Computed values

crystal & case & method & remark & bond length F-Hf [Å] & bond length F-Hf (to the adsorbate) [Å] \\
\hline
fluorinated monoclinic HfO2(-111), with 18.3 F per nm² & surface F atom (bonded to Hf, and to Hf of the adsorbate; 0.5 Å below the adsorbate-free surface's top heavy atom; one of 3 alike) beside reacted HfI4 (split into HfI3 (on F) and I (on Hf)), coverage 0.76 per nm² & r2SCAN+rVV10 & the surface is metastable, as it has a lower form; other products may be lower & 2.02 & 2.25 \\